Calculated properties

IrNiCuAl, (110) film, about 8 Å thick, with Co for the outermost Al by r2SCAN -> E_vac − EF 4.96 eV
Si7C4Ge3 (P1), P substituting for C (site 1 of 4), 1 in 8 by BEEF-vdW -> average DOS within approximately ±0.4 eV of the Fermi level 0.185 states/eV per atom
CoPtNi2Al2 (P4mm), Ru-on-Co substitution (RuCo), 1 in 4 by HSE06 -> average DOS within approximately ±0.4 eV of the Fermi level 0.332 states/eV per atom, electron spin polarization in an energy window around EF -0.08 %, net spin magnetic moment per cell 6.661 μB, largest single-site spin moment (m_max) 2.142 μB
Mn2CoO6 (C2/m), sheet, 1 layer by r²SCAN+D3(BJ) (remark: not the ground state) -> largest single-site spin moment (m_max) 2.688 μB
BaGa4O7 (C2/c), F-on-O substitution (FO) (site 3 of 4), 1 in 14 by GAM (remark: doubtful: it includes the strain energy of another functional's geometry) -> energy of substitution 0.26 eV
Ta11W(010) surface (Cmmm), 6.9 Å film by r²SCAN+SOC (remark: doubtful: it includes the strain energy of another functional's geometry) -> surface formation energy 2.64 J m⁻²
ordered Mg0.25Cd0.75Te (Cm), Al-on-Cd substitution (AlCd) (site 2 of 3), 1 in 12 by HSE06 -> computed widest DOS gap near the Fermi level EF 1.629 eV, computed energy gap between occupied and unoccupied states 0.000 eV
Cs4Au2AsP (Amm2) by TASK -> mh* (harmonic average over directions) 1.130 m₀
strontium pyrophosphate (C2/m), Sn-on-P substitution (SnP), 25% Sn by OFR2 -> net spin magnetic moment per cell 1 μB, largest single-site spin moment (m_max) 0.149 μB
AuAg3 (I4/mmm), neutral Ag vacancy (site 2 of 2), 32-atom cell by r2SCAN -> mean outward displacement of first-shell atoms from the defect site -0.039 Å, largest host-atom relaxation distance 0.057 Å
AcPtI, neutral I-on-Pt antisite defect (IPt) in a sheet, 24-atom cell, from the pure elements by PBEsol -> formation enthalpy 0.79 eV
Ca3YNi8 (Cm), neutral Ca vacancy (next to 3 Ca, 12 Ni and 1 Y), 36-atom cell by LDA (remark: doubtful: the average over energy may be far from the value at the Fermi level itself, and can even change the other way) -> average DOS within approximately ±0.4 eV of the Fermi level 0.868 states/eV per atom
ZrTaC2 (R-3m), Ti substituting for Zr, 1 in 8 by r2SCAN -> energy of substitution 0.29 eV
Ag3NbSe2Te2 (Cmm2) by r2SCAN -> computed widest DOS gap near the Fermi level EF 1.241 eV, computed energy gap between occupied and unoccupied states 1.241 eV
Ti2ZnN MAX phase, Pd-on-Zn substitution (PdZn), 1 in 8 by optB88-vdW -> average DOS within approximately ±0.4 eV of the Fermi level 0.617 states/eV per atom
L10 AuCu (P4/mmm), Si substituting for Cu, 1 in 16 by r2SCAN -> energy of substitution 0.59 eV
ordered Rb0.5K0.5Au (Amm2) by PET-MAD-S 1.6 (machine-learned potential) -> V/N 34.1 Å^3/atom
Ca6PtO8 (Fm-3m), neutral Li interstitial defect (Li_i), 30-atom cell by vdW-DF2 -> net spin magnetic moment per cell 1 μB, largest single-site spin moment (m_max) 0.483 μB
Cu2SnBr6 (R-3) by r²SCAN+D3(BJ) (remark: doubtful) -> mh* (harmonic average over directions) 2.878 m₀
PtSeO3 (P21/m) by rev-vdW-DF2 -> CBM effective mass 1.44 m₀
Y2CBr2 (R-3m), Ge substituting for C, 1 in 7 by PET-OMat-S+D3(BJ) (machine-learned potential) -> energy of substitution 0.08 eV
PdIn6 (P4/mmm), neutral In vacancy defect (VIn) (site 1 of 3), 28-atom cell by AM05 -> average DOS within approximately ±0.4 eV of the Fermi level 0.452 states/eV per atom
Ag4Al (I4/m), (110) surface, 13.5 Å film by LDA -> average DOS within approximately ±0.2 eV of the Fermi level 0.326 states/eV per atom
Ag3AlGa2S6 (P31m) by r2SCAN -> arithmetic mean of the Voigt and Reuss shear moduli 26.23 GPa, E_Hill 70.92 GPa, energy relative to the composition-weighted average of AgAlS2 and AgGaS2 in their P3m1 forms 1.700 meV atom⁻¹, polycrystalline Poisson's ratio ν (Hill average) 0.352, longitudinal wave velocity of the polycrystalline aggregate 4.765 km s⁻¹, polycrystalline shear wave velocity 2.277 km s⁻¹
Ta4Pt4SiGe3 (Pm) by optPBE-vdW -> average DOS within approximately ±0.4 eV of the Fermi level 0.499 states/eV per atom
CoPd6Zn (P4/mmm), neutral O interstitial defect (O_i), 32-atom cell by r2SCAN (remark: doubtful) -> net spin magnetic moment per cell 13.94 μB
LaScC (Pmmn), neutral N interstitial defect (N_i), 36-atom cell by PBEsol -> average DOS within approximately ±0.4 eV of the Fermi level 0.854 states/eV per atom
hexagonal lanthanum bromide, neutral O interstitial defect (O_i), 24-atom cell, Br-rich by HSE06 (remark: doubtful: it includes the strain energy of another functional's geometry) -> formation enthalpy 0.36 eV
Be2HgZnSeTe3 (Pmm2) by r2SCAN -> V/N 25.5 Å^3/atom
cubic niobium carbide, Mn-on-Nb substitution (MnNb), 1 in 16 by r2SCAN -> average DOS within approximately ±0.4 eV of the Fermi level 0.388 states/eV per atom, electron spin polarization in an energy window around EF 8.83 %, largest single-site spin moment (m_max) 3.243 μB
KMgAuSe2 (P2/c), neutral O interstitial, 30-atom cell, from the pure elements by TM (remark: doubtful: it includes the strain energy of another functional's geometry) -> formation enthalpy -1.28 eV
MgMoN2 (P63/mmc) by TASK -> computed widest DOS gap near the Fermi level EF 0.913 eV, computed energy gap between occupied and unoccupied states 0.913 eV